Calculated properties

crystal, space group, system, theory, nearest-neighbor distance of Al at the dislocation core [angstrom], Löwdin atomic charge of Al at the dislocation core [e], separation between the most favourable binding site and the centre of the dislocation core [angstrom], ΔV/V (Voronoi) of its most favorable site in the clean core [%]
cubic W, "Im-3m, No. 229", "Al_W at the 1/2⟨111⟩ screw dislocation, Burgers vector 1/2⟨111⟩, line along ⟨111⟩, one defect per 8.2 Å of line", GGA-PBEsol, 2.66, -0.59, 1.5, 3.4